Simulation summary

| formula | space group | theory | remark | result |
|---|---|---|---|---|
| CrRh3Pt12 | P4/mmm | r2SCAN meta-GGA | - | Fermi-level DOS projected onto Cr 3d orbitals (per eV per Cr atom) 1.28; Fermi-level DOS projected onto Rh 4d orbitals (per eV per Rh atom) 1.74; Fermi-level DOS projected onto Pt 5d orbitals (per eV per Pt atom) 1.15 |
| Sc3Ni2Zn3 | P-62m, hexagonal | r2SCAN meta-GGA | metallic, and in good metals electrons carry most of the heat | bulk-to-shear modulus ratio 2.92; longitudinal sound velocity 4.95 km s⁻¹; transverse elastic wave velocity vt 2.40 km s⁻¹; Debye-averaged speed of sound 2.70 km s⁻¹; θ_Debye 316 K; κ_min 0.84 W/m-K |